Simulation summary

We ran r2SCAN on ZrNb₇ in No. 123 and found that its density is 8.26 g/cm³, its energy above competing phases is 36 meV/atom, its cohesive energy is 6.30 eV/atom and its states at Fermi level is 1.51 per eV per atom.
We ran r2SCAN on tetragonal TmAgTe₂ and found that its density is 7.63 g/cm³ and its energy above competing phases is 5 meV/atom. Experiment gives it a density of 7.78 g/cm³ (tetragonal, AgGdTe2 type, X-ray).
We ran r2SCAN on DyBi₂O₄Cl in No. 123 and found that its density is 8.44 g/cm³ and its energy above competing phases is -78 meV/atom.
We ran r2SCAN on GaAlSb₂ in No. 122 and found that its density is 4.84 g/cm³, its energy above competing phases is 3 meV/atom and its cohesive energy is 3.13 eV/atom.
When Ba₃Lu₂Y₂O₉ in No. 146 is calculated with r2SCAN, the density is 6.77 g/cm³, the energy above competing phases is 16 meV/atom and the cohesive energy is 6.50 eV/atom.
We ran PBEsol on Sc₂Cu₃Al₅ in No. 36 and found that its density is 4.42 g/cm³, its energy above competing phases is 17 meV/atom and its states at Fermi level is 0.40 per eV per atom.
When RaHfO₃ in No. 221 is calculated with r2SCAN, the density is 10.01 g/cm³, the energy above competing phases is -55 meV/atom and the cohesive energy is 6.84 eV/atom.
When BaYCu₁₁O₈ in No. 17 is calculated with r2SCAN+U, the density is 5.96 g/cm³ and the energy above competing phases is 44 meV/atom.
When TmGeO in No. 166 is calculated with r2SCAN, the density is 8.44 g/cm³ and the energy above competing phases is -18 meV/atom.
We ran r2SCAN on LiAlS₂ (lithium aluminum disulfide) in No. 115 and found that its density is 2.09 g/cm³, its energy above competing phases is 25 meV/atom and its cohesive energy is 4.22 eV/atom.
We ran r2SCAN on RbZnIn₂P₃ in No. 131 and found that its density is 4.31 g/cm³, its energy above competing phases is 34 meV/atom and its cohesive energy is 2.87 eV/atom.
We ran r2SCAN on Ga₃Al₃O₈ in No. 8 and found that its density is 4.53 g/cm³ and its cohesive energy is 5.60 eV/atom.
We ran r2SCAN on TiRuBeSn in No. 216 and found that its density is 7.83 g/cm³, its energy above competing phases is 288 meV/atom and its cohesive energy is 4.75 eV/atom.
When NiZnAl₄ in No. 123 is calculated with r2SCAN, the density is 4.47 g/cm³, the energy above competing phases is 89 meV/atom, the cohesive energy is 3.60 eV/atom and the states at Fermi level is 0.37 per eV per atom.
We ran vdW-DF-cx on Na₅Ca₂LaN₂ in No. 166 and found that its density is 2.06 g/cm³, its energy above competing phases is 15 meV/atom and its states at Fermi level is 0.38 per eV per atom.
When CaSc₂O₃ in No. 71 is calculated with r2SCAN, the density is 4.20 g/cm³, the energy above competing phases is 128 meV/atom, the cohesive energy is 6.21 eV/atom and the states at Fermi level is 0.33 per eV per atom.
When CuBe₂BS₄ in No. 26 is calculated with r2SCAN, the density is 3.21 g/cm³, the energy above competing phases is 3 meV/atom and the cohesive energy is 4.51 eV/atom.
When Mg₂HfTi₂C₂O₃ in No. 166 is calculated with r2SCAN, the density is 6.34 g/cm³, the energy above competing phases is 64 meV/atom, the cohesive energy is 6.43 eV/atom and the states at Fermi level is 0.19 per eV per atom.
We ran r2SCAN on Mg2MnCu3Sb2As in Imm2 and found that its density is 6.10 g/cm³, its energy above competing phases is 60 meV/atom, its cohesive energy is 3.19 eV/atom and its states at Fermi level is 0.07 per eV per atom.
When Ba₂Sr₂Ga₃Al₃O₁₂Te in No. 195 is calculated with r2SCAN, the density is 3.95 g/cm³, the energy above competing phases is 32 meV/atom and the cohesive energy is 5.55 eV/atom.
We ran r2SCAN+rVV10 on Zn₃(CN₂)₂(OH)F in No. 44 and found that its density is 3.40 g/cm³ and its cohesive energy is 4.49 eV/atom.
When wolframite-type gallium tantalate is calculated with r2SCAN, the density is 8.22 g/cm³, the energy above competing phases is -15 meV/atom and the cohesive energy is 6.38 eV/atom.
We ran vdW-DF3-opt2 on Ba₃Al₂Ge₃ in No. 189 and found that its density is 4.68 g/cm³, its energy above competing phases is 46 meV/atom and its states at Fermi level is 0.39 per eV per atom.
When Bi₂OSe₂ in No. 12 is calculated with r2SCAN+rVV10, the density is 7.75 g/cm³, the energy above competing phases is 57 meV/atom and the cohesive energy is 3.36 eV/atom.